{"formula": "amorphous SiO2 with 4.1 OH per nm²", "case": "reaction O-H* + MoO2Cl2 → O-MoO2Cl* + HCl at a full inhibitor layer of acetylacetone (enol) (bound by Hacac → C5H7O2* + H*; 0.7 per nm²), 1.45 nm² cell", "xc": "ωB97M-V//r2SCAN+rVV10", "remark": "not checked against measurements; one patch of a glass that a learned potential made; the slab has a lower form", "transition-state energy relative to the separated reactants [eV]": -0.23, "activation energy from the adsorbed state [eV]": 0.71, "reaction energy before product desorption, relative to the separated reactants [eV]": -0.73, "reaction energy from the separated reactants to the separated products [eV]": -0.29}